Simulation summary

* Ga₂Pd₉Ta (#123), neutral Pd-on-Ga antisite (Pd_Ga), 48-atom cell, from the pure elements: HSE06 (remark: doubtful: it includes the strain energy of another functional's geometry) defect formation energy 2.47 eV
* InSc₆S₄ (#11), neutral vacant Sc site (Va_Sc) (6-fold site), 44-atom cell, from the pure elements: BEEF-vdW (remark: doubtful: it includes the strain energy of another functional's geometry) defect formation energy 1.07 eV
* AgYCa₂Se₄ (#10), neutral vacant Ca site (Va_Ca) (site 2 of 2), 32-atom cell, from the pure elements: r2SCAN (remark: doubtful) defect formation energy 5.62 eV
* Zr6RhAl2 (P-62m), neutral H interstitial, 27-atom cell, from the pure elements: PBEsol defect formation energy -0.80 eV
* AuPtSc (#107), neutral Au-on-Sc antisite (Au_Sc), 27-atom cell, from the pure elements: LDA+SOC defect formation energy 2.66 eV
* Au₃RbSi (#146), neutral Au-on-Si antisite (Au_Si), 35-atom cell, from the pure elements: mBEEF (remark: doubtful: it includes the strain energy of another functional's geometry) defect formation energy 1.04 eV
* MgY2Ni (P4/mmm), neutral Mg-on-Ni antisite, 32-atom cell, from the pure elements: PBEsol defect formation energy 0.91 eV
* Ga₄BAs₅ (#82), neutral B self-interstitial (Bᵢ), 40-atom cell, from the pure elements: AM05 (remark: doubtful: it includes the strain energy of another functional's geometry) defect formation energy 3.71 eV
* Al₃GaN₃P (#38), neutral Al-on-Ga antisite (Al_Ga), 64-atom cell, from the pure elements: MACE-MPA-0 (machine-learned potential) defect formation energy -1.34 eV
* Fe₄MnTi (#216), neutral vacant Fe site (Va_Fe), 24-atom cell, from the pure elements: TM (remark: doubtful: it includes the strain energy of another functional's geometry) defect formation energy 2.53 eV
* La6PtSe3S2 (P-1), neutral Se vacancy (site 2 of 2), 36-atom cell, from the pure elements: BEEF-vdW (remark: doubtful: it includes the strain energy of another functional's geometry) defect formation energy 4.64 eV
* SnRh₂Y (#123), neutral Y-on-Sn antisite (Y_Sn), 32-atom cell, from the pure elements: SG4 (remark: doubtful: it includes the strain energy of another functional's geometry) defect formation energy -0.10 eV
* InGa5P6 (P2), neutral In-on-Ga antisite (site 1 of 3), 24-atom cell, from the pure elements: SOGGA defect formation energy 0.62 eV
* AlMg₃Sr₄ (#123), neutral Al self-interstitial (Alᵢ), 32-atom cell, from the pure elements: MS-B86bl (remark: doubtful: it includes the strain energy of another functional's geometry) defect formation energy 1.06 eV
* LaPd2O4 (I41/a), neutral La vacancy, 28-atom cell, from the pure elements: HSE06 (remark: doubtful: it includes the strain energy of another functional's geometry) defect formation energy 14.11 eV
* CrMo₃Ta₂C₆ (#156), neutral vacant Ta site (Va_Ta) (site 1 of 2), 48-atom cell, from the pure elements: PET-MAD-S 1.6 (machine-learned potential) defect formation energy 4.82 eV